DFT results

Al3VC2P2 (P-3m1), keeping the Ti3VC2P2 lattice
functional: PBEsol
calculated band-gap energy: 0.00 eV

Ca2RuRhO6 (C2/m)
functional: PBEsol
calculated band-gap energy: 0.00 eV

Gd2Pd6In (P-3m1), +1.5% strain applied along the [0001] axis
functional: HSE06
atomic volume: 19.2 Å^3/atom

ordered TiSbTe0.5Se0.5 (Imm2), at a pressure of 1 GPa
functional: TASK
DOS within ~0.2 eV of EF: 0.179 states/eV per atom

Cr4BC (I422), under biaxial strain of +1.6% in the (001) plane
functional: LDA
DOS within ~0.2 eV of EF: 0.888 states/eV per atom

Hf3Zr2WN6 (P3m1)
functional: SOGGA11
calculated band-gap energy: 0.00 eV

PrMo2Si2C (P4/mmm), -2.25% equibiaxial strain in (001), other strain components zero
functional: r2SCAN
mean nearest-neighbor separation: 2.280 Å
shortest Mo–neighbor distance in the first coordination shell: 2.065 Å
d_max from Mo to its first coordination shell: 2.065 Å

Ti2MnPt2CuGa2 (P-4m2)
functional: MACE-MPA-0 (machine-learned potential)
formation energy: -0.58 eV/atom

ordered NbW0.8Mo0.2 (P4/mmm)
functional: SevenNet-l3i5 (machine-learned potential)
remark: without LO-TO splitting
top zone-centre optical mode: 210 cm-1

ordered Mg0.25Hg0.25Zn0.5Te0.5Se0.5 (P1)
functional: HSE06
electron effective mass: 0.12 mₑ

AuVF6 (R-3)
functional: r2SCAN
remark: doubtful
mh* (harmonic average over directions): 1.482 mₑ

MoCr2Ge (Ama2)
functional: r2SCAN
atomic volume: 12.9 Å^3/atom